Calculated properties

r2SCAN gives an O atom (bonded to 1 In, 1 Ga and 2 Zn; to 1 In, 1 Ga and 1 Zn without the defect; 3.87 Å from the defect) at an O vacancy holding two H (charge +2; as one H on metal and a hydroxyl; the missing O was bonded to 2 In, 1 Ga and 1 Zn; nearest metals Ga at 1.9 Å, Zn at 2.1 Å, In at 2.3 Å, In at 2.5 Å and Zn at 3.3 Å) in amorphous InGaZnO4 (cooled at 3 K/ps) (remark: not checked against measurements; a learned potential made the glass; without the cell's charged background, about 0.2 eV higher per unit of positive charge; with the core hole its sign may differ) an initial-state O 1s core-level shift (CLS) from the mean O binding energy in the defect-free film of -0.58 eV and a ΔE_B(O 1s, initial state) with respect to the same site in the defect-free cell of 0.07 eV.